Simulation summary

Task: estimate the HSE06 result for Ag₁₃Pd₃ (Amm2, No. 38).
Answer: DOS near EF (about ±0.4 eV) 0.205 states/eV per atom

Q: What does HSE06+D3(BJ) give for a neutral sulfur self-interstitial (Sᵢ) in S₇SeTaW₃ (Cm, No. 8) (24-atom cell) (remark: doubtful: the average over energy may be far from the value at the Fermi level itself, and can even change the other way)?
A: The DOS near EF (about ±0.4 eV) is 0.165 states/eV per atom.

Task: estimate the PBEsol result for Ru₂Si (C2/m, No. 12).
Answer: DOS near EF (about ±0.4 eV) 0.675 states/eV per atom

Task: estimate the HSE12s result for Al₃Cu₂ (P3̄m1, No. 164).
Answer: DOS near EF (about ±0.4 eV) 0.234 states/eV per atom

Q: What does PBEsol give for chlorine at the oxygen position (Cl_O) (site 1 of 6) in 9M-BaIrO₃ (1 in 18)?
A: The DOS near EF (about ±0.4 eV) is 0.470 states/eV per atom, the degree of spin polarisation around EF is -2.43 %, the total spin moment ms of the cell is 0.507 μB and the highest spin moment of any atom is 0.207 μB.

Q: What does PBEsol give for Au substituting for Ag in Co4AgAl5 (P4/mmm) (1 in 4)?
A: The DOS near EF (about ±0.4 eV) is 0.474 states/eV per atom, the total spin moment ms of the cell is 0.002 μB and the highest spin moment of any atom is 0.000 μB.

Task: estimate the r2SCAN result for Mg14MnBi (P-6m2).
Answer: DOS near EF (about ±0.4 eV) 0.430 states/eV per atom, degree of spin polarisation around EF -18.37 % and highest spin moment of any atom 4.385 μB

Task: estimate the LAK result for Al₃Hf₄ (Cmmm, No. 65).
Answer: DOS near EF (about ±0.4 eV) 0.405 states/eV per atom

Q: What does r2SCAN+rVV10 give for Ge substituting for Si in Ca2Pd3Si (R-3m) (1 in 4)?
A: The DOS near EF (about ±0.4 eV) is 0.342 states/eV per atom.

Q: What does LDA give for a neutral La vacancy in La4Te7 (Cmm2) (33-atom cell)?
A: The DOS near EF (about ±0.4 eV) is 0.318 states/eV per atom.

Task: estimate the LDA (VWN) result for B₆LaY₂ (R3̄m, No. 166).
Answer: DOS near EF (about ±0.4 eV) 0.417 states/eV per atom

Task: estimate the HSE06 result for C₂Hf₄SbTe (P6̄m2, No. 187).
Answer: DOS near EF (about ±0.4 eV) 0.249 states/eV per atom

Q: What does AM05 give for La₂MnNZn (P4/mmm, No. 123)?
A: The DOS near EF (about ±0.4 eV) is 0.736 states/eV per atom and the highest spin moment of any atom is 2.817 μB.

Task: estimate the LDA result for InPd₂Yb₂ (P4/mbm, No. 127) (remark: doubtful: the average over energy may be far from the value at the Fermi level itself, and can even change the other way).
Answer: DOS near EF (about ±0.4 eV) 4.535 states/eV per atom

Q: What does PBEsol give for LaMg₄Sr₃ (P4/mmm, No. 123)?
A: The DOS near EF (about ±0.4 eV) is 0.949 states/eV per atom.

Q: What does r2SCAN give for a neutral platinum vacancy (V_Pt) (next to 1 Au and 11 Pt) in AuPt₈ (I4/mmm, No. 139) (27-atom cell)?
A: The DOS near EF (about ±0.4 eV) is 1.372 states/eV per atom.

Task: estimate the r2SCAN result for a neutral niobium vacancy (V_Nb) (site 5 of 5) in InMoNb₁₄ (P4/mmm, No. 123) (32-atom cell).
Answer: DOS near EF (about ±0.4 eV) 1.029 states/eV per atom

Task: estimate the HSE06 result for gallium at the aluminum position (Ga_Al) (11-fold site) in Al₅MgPt (P4/mmm, No. 123) (1 in 20).
Answer: DOS near EF (about ±0.4 eV) 0.281 states/eV per atom

Task: estimate the PBEsol result for Ag₂AsBi₃Cu₂Sr₄ (Imm2, No. 44).
Answer: DOS near EF (about ±0.4 eV) 0.146 states/eV per atom and alloy formation enthalpy from the P6̄m2 parent compounds Sr₂AgCuAs₂ and Sr₂AgCuBi₂ 29.98 meV atom⁻¹

Task: estimate the PBEsol result for a neutral Sc vacancy in Sc2NiIn8 (P4/mmm) (33-atom cell).
Answer: DOS near EF (about ±0.4 eV) 0.411 states/eV per atom

Q: What does HSE06 give for neutral antisite magnesium on the yttrium sublattice (Mg_Y) in Mg₂NSnY (P4/mmm, No. 123) (30-atom cell)?
A: The DOS near EF (about ±0.4 eV) is 0.104 states/eV per atom.

Task: estimate the TASK result for Cu3SbSe4 (P-43m).
Answer: DOS near EF (about ±0.4 eV) 0.373 states/eV per atom

Q: What does v2-sregTM give for W2Fe3Si (P63/mmc)?
A: The DOS near EF (about ±0.4 eV) is 0.861 states/eV per atom, the degree of spin polarisation around EF is -29.39 % and the highest spin moment of any atom is 1.568 μB.

Task: estimate the PBEsol result for zirconium at the titanium position (Zr_Ti) (next to 6 N) in C₃N₃Si₂Ti₈ (P3̄m1, No. 164) (4.17% Zr).
Answer: DOS near EF (about ±0.4 eV) 0.316 states/eV per atom